First-principles data

H/Si(001)-(2×1), H-covered everywhere but the reaction site, reaction SiH3CH3(g) → SiH2CH3* + H* (dissociative adsorption) at the two atoms of one dimer (bare Ge and bare Ge), A = 2.36 nm² per surface cell by r2SCAN+rVV10 -> bond distance of the new Si-Ge bond in the product state 2.38 Å, bond distance of the new H-Ge bond in the product state 1.54 Å
2×1-reconstructed Ge(100) with each dimer atom terminated by one H, reaction Ge-H* + SiH3(NiPr2) → Ge-SiH3* + HNiPr2 (ligand exchange on a hydrogen-ended surface), A = 1.28 nm² per surface cell by r2SCAN+rVV10 -> bond distance of the new Si-Ge bond in the product state 2.37 Å